PET-OMat-S (machine-learned potential) gives In2AlNSb2 [P3m1] a shear modulus (Hill average) of 14.30 GPa, a Young's modulus (Hill average) of 38.91 GPa, an elastic constant C11 of 59.48 GPa, an elastic constant C12 of 38.56 GPa, an elastic constant C13 of 32.44 GPa and an elastic constant C33 of 98.41 GPa.

HSE06 gives CsK2BiF6 [R3] a calculated band gap of 6.2 eV.

r2SCAN gives Cs2RbBi3Te2SSe3 [P1] a highest zone-centre vibration of the computed cell of 207.6 cm⁻¹ and an energy of mixing from Cs3Bi3Te2SSe3 and Rb3Bi3Te2SSe3 in the Cm structure of 2.675 meV/atom.

PBEsol gives LaScGe2O7 [C2] a mean electron effective mass of 0.49 electron masses.